Co4PtNi2 (R3m), (11-20) surface, d_slab = 6.4 Å; DFT-PBEsol (remark: doubtful: the cell isn't fully relaxed); D(E) averaged from about 0.2 eV below to about 0.2 eV above EF 1.195 states/eV per atom; DOS spin polarization near EF -73.76 %; maximum atom-resolved spin moment 1.980 Bohr magnetons
InAlPAs (Pmn21), (100) surface, d_slab = 10.2 Å; r2SCAN+rVV10; valence band maximum below the vacuum level 5.61 eV
MgNiO3 (R-3), neutral H_i, 40 atoms/cell; r2SCAN+rVV10; total magnetic moment per cell 1 Bohr magnetons; maximum atom-resolved spin moment 0.847 Bohr magnetons
MgCu5 (R32), neutral Cu vacancy (next to 10 Cu and 2 Mg), 24-atom cell; DFT-PBEsol; D(E) averaged from about 0.4 eV below to about 0.4 eV above EF 0.330 states/eV per atom
Mg7TiH16 (Fm-3m); DFT (LDA) (remark: doubtful); DOS spin polarization near EF 6.81 %
Ag5Cu (Amm2); DFT-HSE06; D(E) averaged from about 0.4 eV below to about 0.4 eV above EF 0.247 states/eV per atom
NiCu3Ru5 (Imm2); PET-OMat-S (machine-learned potential); B0 217 GPa
MoMnF5 (C2/c), neutral V_Mn, 28 atoms/cell; DFT-PBEsol; total magnetic moment per cell 5 Bohr magnetons; maximum atom-resolved spin moment 4.482 Bohr magnetons
helvite (Be3Mn4Si3O12S); LAK (remark: not the ground state); maximum atom-resolved spin moment 4.522 Bohr magnetons
Li2PbF6 (P-31m), (11-20) surface, 5.0 Å film; DFT-r2SCAN; CBM depth below vacuum 5.89 eV
W3MoS4Se2Te2 (P3m1), neutral V_Mo, 48 atoms/cell; PBE0 (remark: doubtful: the moment doesn't fit the electron count, so bands are partly filled on this k-mesh); total magnetic moment per cell 1.5 Bohr magnetons; maximum atom-resolved spin moment 0.215 Bohr magnetons
ScBi2InO6 (R3); r2SCAN0; theoretical widest DOS gap near the Fermi level EF 5.384 eV; theoretical electronic gap between occupied and empty levels 5.384 eV